Simulation summary

## Al₇P₃As₄ (space group No. 5), +1% biaxial strain in the (001) plane
DFT (PBE) results
mean electron effective mass: 0.33 m_e

## titania (space group No. 152)
DFT (PBE) results
mean electron effective mass: 1.19 m_e
observed: TiO2 (anatase, I41/amd): electron mass = 1 m_e (approximate)